First-principles data

Compound  Symmetry  System  Theory  net spin moment [μB per atom]
TaCr4C5  R-3m  magnetic ordering: ferromagnetic  LAK  0.75
BaCoCrF7  C2/c  -  r2SCAN  0.00